DFT results

We ran DFT-PBEsol on RbScSe2 [P-3m1] and found that its lowest zone-center optical phonon frequency (negative if imaginary) is 65.83 cm^-1, its average ε∞ is 6.656 and its directionally averaged long-wavelength refractive index is 2.580.